Simulation summary

According to PBEsol, HfZr₃O₈ in Amm2 has a calculated max. energy gap near EF of 4.071 eV and a calculated HOMO-LUMO gap of 4.071 eV.
In the lab, Al0.5In0.5N (alloy, wurtzite, P63mc) shows an optical gap of 2.56 eV (film, sputtered on sapphire, degenerate n-type 10^20-10^21 cm-3, Burstein-Moss shifted). According to HSE06@PBE, InAlN₂ in I4̄2d has a calculated max. energy gap near EF of 2.356 eV and a calculated HOMO-LUMO gap of 2.356 eV.
According to HSE06@PBE, LiGeTaO₅ in C2/c has a calculated max. energy gap near EF of 5.791 eV and a calculated HOMO-LUMO gap of 5.791 eV.
According to r2SCAN+D3(BJ), In₅PAs₄ in Cm has a calculated max. energy gap near EF of 0.218 eV and a calculated HOMO-LUMO gap of 0.218 eV.